Crystal & Space group & System & Method & Remark & Energy of formation [eV] \\
\hline
Al$_{2}$CaS$_{2}$Se$_{2}$ & Cccm & neutral point defect V$_{S}$, 56-atom cell, μ$_{i}$ = μ$_{i}$(pure element) & rev-vdW-DF2 & doubtful: it includes the strain energy of another functional's geometry & 3.63 \\
Al$_{3}$CuCoRhHf$_{3}$ & P$\bar{6}$ & neutral point defect Co$_{Al}$, 27-atom cell, μ$_{i}$ = μ$_{i}$(pure element) & PET-OMat-S (machine-learned potential) & - & 0.88 \\
BaLiOH & P4/nmm & neutral point defect V$_{H}$, 32-atom cell, μ$_{i}$ = μ$_{i}$(pure element) & PBEsol & - & 1.30 \\
SnIn$_{5}$ & R32 & neutral point defect V$_{Sn}$, 24-site supercell, μ_Sn at the Sn-rich limit & PBEsol & - & 0.41 \\